DFT results

At the r2SCAN level, orthorhombic Ni$_{14}$RuGa in Amm2 shows an unscreened plasma frequency of 3.86 eV, an rms electron group velocity at E$_F$ of 2.34 ×10⁵ m/s, an interconnect figure of merit ρλ of 9.85 ×10⁻¹⁶ Ω m², a smallest intraband plasma frequency of 3.37 eV, a max. plasma freq. of 4.38 eV and an electrical resistivity times electron mean free path (ρ·λ) for transport along the best axis of 8.40 ×10⁻¹⁶ Ω m².
According to r2SCAN, orthorhombic La$_3$RhSi$_2$ in Pnma has an unscreened plasma frequency of 1.06 eV, an rms electron group velocity at E$_F$ of 2.48 ×10⁵ m/s, an interconnect figure of merit ρλ of 112 ×10⁻¹⁶ Ω m², a smallest intraband plasma frequency of 0.86 eV, a max. plasma freq. of 1.32 eV and an electrical resistivity times electron mean free path (ρ·λ) for transport along the best axis of 78.3 ×10⁻¹⁶ Ω m².